UPt2Sn [P63/mmc] / PBEsol / lattice constant a: 4.129 Å / lattice constant c: 11.43 Å
TaMo2 [I4/mmm], Mn substituting for Mo, 1 in 18 / PET-OMat-S (machine-learned potential) / substitution energy: 0.47 eV
RuIn₃, thin film exposing the (100) face, about 10 Å thick, with Tl for the outermost In / PBEsol / magnetic moment: 0.07 μB per atom
Tl₂RuCl₂Br₄ [C2/m] / PBEsol / density of states within about 0.2 eV of the Fermi level: 0.539 states/eV per atom / spin polarisation near the Fermi level: -91.37 % / largest spin moment on one atom: 1.200 μB
LiBa2RuO6 [Fm-3m], Ca substituting for Ba, 1 in 8 / HSE06 (remark: doubtful: it includes the strain energy of another functional's geometry) / substitution energy: -0.20 eV
WSnS2Se2 [P-6m2], Pb substituting for Sn, 1 in 4 / MACE-MPA-0 (machine-learned potential) (remark: doubtful: it includes the strain energy of another functional's geometry) / substitution energy: 1.09 eV
Hf₃Co₄Si₄ [Immm], neutral Co on the Si site (6-fold site), 33-atom cell, from the pure elements / PBEsol / formation energy: 2.78 eV
NbVMo₂Pt₈ [Fmmm] / LDA / density of states within about 0.4 eV of the Fermi level: 0.641 states/eV per atom
Nb₁₀PtAu [P1̄] / BEEF-vdW (remark: doubtful: it includes the strain energy of another functional's geometry) / energy of mixing from Nb5Pt and Nb5Au in the C2/m structure: 2.569 meV/atom
In₂GaN₃ [P31m], neutral missing Ga atom, 36-atom cell / HLE17 / net spin moment of the cell: 3 μB / largest spin moment on one atom: 0.657 μB / median energy of the optical transitions: 3.868 eV
NiWO4 [P2/c], (010) surface, 11.2 Å film / r2SCAN+rVV10 (remark: not the ground state) / electron affinity: 6.23 eV
(100) RbSrSb surface [P4/nmm], 11.2 Å film / HSEsol / electron affinity: 1.99 eV